{"formula": "TmNdV4Fe13", "sg": "R3m", "xc": "PBE", "volume [Å³/atom]": 13.6}
{"formula": "MgAgCu", "sg": "Imma", "xc": "EAM (force field)", "shear modulus (Hill average) [GPa]": 27.47, "Young's modulus (Hill average) [GPa]": 74.12, "Poisson's ratio (Hill average)": 0.349, "longitudinal speed of sound in a polycrystal [km/s]": 4.370, "transverse speed of sound in a polycrystal [km/s]": 2.105, "elastic Debye temperature [K]": 271.5}
{"formula": "PbSnCTe", "sg": "R3m", "xc": "LDA", "energy of formation [eV/atom]": 0.85}
{"formula": "B27 titanium monosilicide", "case": "uniaxially strained by +3% along [010]", "xc": "PBE", "remark": "without LO-TO splitting", "top optical phonon [cm-1]": 425}
{"formula": "NaBiSeTe", "sg": "P3m1", "xc": "PET-OMAD-S+D3(BJ) (machine-learned potential)", "volume [Å³/atom]": 33.3}
{"formula": "ordered CdS0.5Se0.5", "sg": "P4/mmm", "case": "at p = 6 GPa", "xc": "LDA", "lattice constant a [Å]": 3.785, "lattice constant c [Å]": 5.363, "density [g/cm³]": 7.257, "mean distance to the nearest neighbour [Å]": 2.677, "shortest distance from Cd to its first shell of neighbours [Å]": 2.677, "longest distance from Cd to its first shell of neighbours [Å]": 2.682}
{"formula": "ordered In0.5Ga0.5Se", "case": "2D form, in-plane uniaxial ε = -1.6%, ⊥ shortest lattice translation", "xc": "PBE", "remark": "doubtful", "electron affinity [eV]": 4.33}
{"formula": "ordered Mg0.75Zn0.25O", "sg": "C2/m", "case": "-3.6% (001) biaxial strain", "xc": "PBEsol", "remark": "doubtful", "hole mass (harmonic mean over directions) [m_e]": 1.436}
{"formula": "Cs4LiFeBr8", "sg": "P4/mmm", "case": "+4.5% biaxial strain in the (001) plane", "xc": "PET-OMat-S (machine-learned potential)", "volume [Å³/atom]": 50.3}
{"formula": "yttrium tantalate", "sg": "P-4m2", "xc": "r²SCAN", "remark": "doubtful", "hole mass (harmonic mean over directions) [m_e]": 1.393}
{"formula": "ε-GaTe", "sg": "P-6m2", "xc": "PBE+D3(BJ)", "density [g/cm³]": 5.495, "mean distance to the nearest neighbour [Å]": 2.560, "lattice constant a [Å]": 4.082, "lattice constant c [Å]": 16.53, "mean distance from the Te site to its 3 nearest neighbours [Å]": 2.681, "expt.": "GaTe (monoclinic, C2/m): density = 5.44 g/cm³"}
{"formula": "Ta3VO10", "sg": "Pm", "case": "at 5 GPa", "xc": "r²SCAN", "lattice constant a [Å]": 3.854, "lattice constant b [Å]": 3.761, "lattice constant c [Å]": 12.65, "density [g/cm³]": 6.828, "mean distance to the nearest neighbour [Å]": 1.850, "shortest distance from V to its first shell of neighbours [Å]": 1.605}
{"formula": "Cd3Hg3S4Se2", "sg": "Cm", "case": "uniaxially strained by +0.8% along [100]", "xc": "SevenNet-0 (machine-learned potential)", "energy relative to the unstrained cell [meV/atom]": 0.214, "uniaxial stress, positive in tension [GPa]": 0.310}
{"formula": "MnZn4", "sg": "Im-3m", "xc": "PBEsol", "remark": "not the ground state", "volume [Å³/atom]": 17.8}
{"formula": "Pb4SSeTe2", "sg": "P3m1", "xc": "PBE", "mean electron mass [m_e]": 0.57}
{"formula": "rocksalt erbium arsenide", "xc": "PBE", "energy of formation [eV/atom]": -1.30, "expt.": "formation enthalpy = -75.6 kcal/mol, or -1.64 eV/atom (NaCl structure)"}